Computed values

Crystal, Symmetry, System, Functional, Remark, Specific surface energy [J m⁻²]
beta-germanium nitride(0001) surface, P6_3/m, 6.2 Å slab, DFT (PBE), -, 1.85
Al2GaP2As, Imm2, "(010) surface, 17.6 Å film", DFT (PBEsol), -, 1.02
marcasite-type RuSb2, Pnnm, "(010) surface, 10.0 Å film", PET-MAD-S 1.6 (machine-learned potential), -, 1.25
GaAlN2(010) surface, Pmc2_1, 10.9 Å slab, DFT (PBEsol), -, 1.83
SiGeO4(110) surface, I4_1md, 4.3 Å slab, DFT (PBE), doubtful: it includes the strain energy of another functional's geometry, 0.75
CuAlO2, Pna21, "(100) surface, 5.2 Å film", PBEsol+U, doubtful: it includes the strain energy of another functional's geometry, 0.97
InGaAlP3, Imm2, "(010) surface, 8.0 Å film", optB88-vdW, doubtful: it includes the strain energy of another functional's geometry, 0.90
SnSi2CGe2(100) surface, Imm2, 5.8 Å slab, DFT (PBE), -, 1.02
AlBAsSb(11-20) surface, R3m, 7.8 Å slab, revPBE, doubtful: it includes the strain energy of another functional's geometry, 0.62
hcp hafnium(10-10) surface, P6_3/mmc, 8.2 Å slab, PET-OMat-S (machine-learned potential), -, 1.95
CeCo2Si2(100) surface, I4/mmm, 3.9 Å slab, DFT (PBEsol), -, 1.94
In2O3, Pbcn, "(010) surface, 8.3 Å film", BLYP, doubtful: it includes the strain energy of another functional's geometry, 1.10
rock-salt LaSb, Fm-3m, "(001) surface, 13.1 Å film", MACE-MPA-0 (machine-learned potential), -, 0.48
BaSrMg2(010) surface, Cm, 6.1 Å slab, PET-MAD-S 1.6 (machine-learned potential), -, 0.43
hexagonal close-packed yttrium(10-11) surface, -, 10.9 Å slab, vdW-DF-C09, -, 1.32
WNi, P4/mmm, "(110) surface, 7.5 Å film", DFT (PBEsol), -, 3.02
Heusler TiAlRu2(110) surface, -, 8.5 Å slab, DFT (PBEsol), -, 2.58
15R-ZnS, R3m, "(11-20) surface, 7.7 Å film", MACE-MPA-0+D3(BJ) (machine-learned potential), -, 0.68
CoNi2Si6(11-20) surface, P-3m1, 7.6 Å slab, MACE-MPA-0 (machine-learned potential), -, 1.31
tetragonal germania(101) surface, -, 7.3 Å slab, r2SCAN meta-GGA, -, 1.85
Hg5S3Se2(11-20) surface, R3m, 4.2 Å slab, PET-OMat-S (machine-learned potential), -, 0.08
NiZnSe2(11-20) surface, R-3m, 7.2 Å slab, DFT (PBE), -, 0.49
SrPb(010) surface, Cmcm, 18.3 Å slab, DFT (PBE), doubtful: it includes the strain energy of another functional's geometry, 0.30
WMoSi4(100) surface, C2/m, 7.8 Å slab, DFT (PBEsol), -, 2.67